First-principles data

Formula & Space group & System & Method & Remark & Result \\
\hline
MgPt5Al2 intermetallic & I4/mmm & (100) facet, 10.0 Å thick film & GGA-PBEsol & - & density of states N(E) averaged over approximately EF ± 0.2 eV 0.477 states/eV per atom \\
Hf2MnO3 (hafnium manganese oxide) & P-62c & - & GGA-PBEsol & - & density of states N(E) averaged over approximately EF ± 0.4 eV 0.300 states/eV per atom; largest on-site spin moment 3.554 μ_B; formation energy referenced to the P-62m phases of HfO and MnO -38.48 meV per atom \\
SrZn2Al6 intermetallic & P4/mmm & neutral Sr antisite on the Al site (site 1 of 3), 36-atom supercell, elemental reference states & GGA-PBEsol & - & E_f 0.8 eV \\
Nb3CrAl2C2 & P3m1 & (11-20) surface, 6.1 Å film & HSE & doubtful: it includes the strain energy of another functional's geometry & E_surf 2.4 J m-2 \\
In7NP3As3 & Imm2 & neutral In vacancy defect (site 6 of 7), supercell of 28 atoms & HSE & doubtful: the moment doesn't fit the electron count, so bands are partly filled on this k-mesh & calculated energy of the lowest unoccupied state relative to the highest occupied state 0.000 eV; net magnetic moment of the simulation cell (spin only) 2 μ_B; largest on-site spin moment 0.616 μ_B \\
BaPtZnIn intermetallic & R3m & - & MACE-MPA-0 (machine-learned potential) & - & heat of formation -0.6 eV atom⁻¹ \\
Rb3TiCl6 (rubidium titanium chloride) & R-3 & - & PET-OMat-S (machine-learned potential) & - & bulk modulus B0 14 GPa \\
Ca2Pd9Bi & P4/mmm & Pt substituting for Pd (site 1 of 4), 1 in 18 & r²SCAN & - & density of states N(E) averaged over approximately EF ± 0.4 eV 0.604 states/eV per atom \\
Hf5VAg4 intermetallic & Cmmm & - & MACE-MPA-0 (machine-learned potential) & - & heat of formation 0.0 eV atom⁻¹ \\
In5P4As(11-20) surface & R-3m & 3.9 Å thick film & HISS & doubtful & calculated minimum vertical band gap 0.491 eV \\
WIrRhAl & I4/mmm & - & HSE & - & heat of formation -0.8 eV atom⁻¹ \\
EuRu2As2 (europium ruthenium arsenide) & I4/mmm & (101) facet, 3.9 Å thick film & r²SCAN & - & density of states N(E) averaged over approximately EF ± 0.2 eV 0.977 states/eV per atom; spin polarisation near the Fermi level 48.47 %; largest on-site spin moment 6.494 μ_B \\
Hg2Zn2S3Se & Cm & - & HSE & - & bulk modulus B0 63 GPa \\
Zr4AuSnC2 (zirconium gold tin carbide) & P-6m2 & Au-site Zn, 1 out of 4 & r²SCAN & doubtful & substitutional energy 0.6 eV \\
SnGe5Si2 & Pmm2 & neutral Ge vacancy defect (next to 3 Ge and 1 Si), 32-atom supercell, elemental reference states & r²SCAN & - & E_f 3.2 eV \\
Hf2MoSi2 (hafnium molybdenum silicide) & P4/mbm & (101) facet, 11.4 Å thick film & TM & - & electron work function 3.8 eV \\
monoclinic LaTaO4 & - & Ta-site Sn, 1 out of 4 & HSE & - & calculated maximum gap around the Fermi energy 4.688 eV; calculated energy of the lowest unoccupied state relative to the highest occupied state 0.149 eV; net magnetic moment of the simulation cell (spin only) 1 μ_B; largest on-site spin moment 0.393 μ_B \\
MgCd2S2Se(100) surface & Imm2 & 4.1 Å thick film & MACE-MPA-0 (machine-learned potential) & - & E_surf 0.3 J m-2 \\
HfZr4C4N(110) surface & I4/mmm & 9.3 Å thick film & HSE & - & electron work function 3.5 eV \\
TiMoAl2 intermetallic & Imm2 & (010) facet, 6.3 Å thick film & r2SCAN+D3(BJ)-ATM & - & E_surf 2.2 J m-2 \\
ScSb3S6 & P21/m & Sc-site In, 1 out of 4 & HLE17 & - & calculated maximum gap around the Fermi energy 1.006 eV; calculated energy of the lowest unoccupied state relative to the highest occupied state 1.006 eV \\
TaTi3Mo2 intermetallic & P4/mmm & - & r²SCAN & - & calculated band-gap energy 0.0 eV \\
Sn2S3Se & P3m1 & neutral Se vacancy, 24-atom cell & r2SCAN+D3(BJ) & - & mean outward relaxation of the nearest neighbours around the defect 0.001 angstrom; greatest distance moved by any host atom 0.624 angstrom \\
NaBH4(110) surface & P42/nmc & 9.0 Å thick film & sX-LDA & - & calculated minimum vertical band gap 6.857 eV \\
YSi2 & P6/mmm & Sb substituting for Si, 1 in 24 & GGA-PBEsol & - & substitutional energy 1.3 eV \\
Sc2RuNi intermetallic & Fm-3m & - & HSE & - & calculated band-gap energy 0.0 eV \\
Sr5Zn6 & C2/m & Li substituting for Zn (site 3 of 3), 1 in 18 & r2SCAN+D3(BJ)-ATM & - & substitutional energy 0.6 eV \\
ZrTiPt2Si2 (zirconium titanium platinum silicide) & R3m & neutral Pt vacancy defect (next to 4 Si, 1 Ti and 3 Zr), supercell of 24 atoms & DD-RSH-CAM & - & calculated maximum gap around the Fermi energy 0.848 eV; calculated energy of the lowest unoccupied state relative to the highest occupied state 0.848 eV \\
ZrMoSeTe3 & P3m1 & Te-site Sb (site 3 of 3), 1 out of 12 & PET-OMat-S (machine-learned potential) & doubtful: it includes the strain energy of another functional's geometry & substitutional energy 1.1 eV \\
beta-FeSO4 & - & Fe-site Li, 1 out of 8 & GGA-PBEsol & doubtful & calculated maximum gap around the Fermi energy 0.404 eV \\
Au5Ag2 intermetallic & C2/c & (001) facet, 3.7 Å thick film & r2SCAN+SOC & doubtful: it includes the strain energy of another functional's geometry & E_surf 1.1 J m-2 \\
YHfP2 & R-3m & (11-20) surface, 5.7 Å film & mBEEF & doubtful: it includes the strain energy of another functional's geometry & E_surf 1.5 J m-2 \\